Q: What does DFT (r2SCAN) give for GaSb in F-43m (in uniaxial strain normal to (100), lateral lattice held)?
A: The d(Ga–Sb) of the most stretched bond at tensile strain ε = 15% is 2.796 angstrom, the d(Ga–Sb) of the most stretched bond at tensile strain ε = 18% is 2.825 angstrom, the d(Ga–Sb) of the most stretched bond at tensile strain ε = 21% is 2.855 angstrom, the d(Ga–Sb) of the most stretched bond at tensile strain ε = 24% is 2.885 angstrom, the d(Ga–Sb) of the most stretched bond at tensile strain ε = 27% is 2.915 angstrom and the d(Ga–Sb) of the most stretched bond at tensile strain ε = 30% is 2.946 angstrom.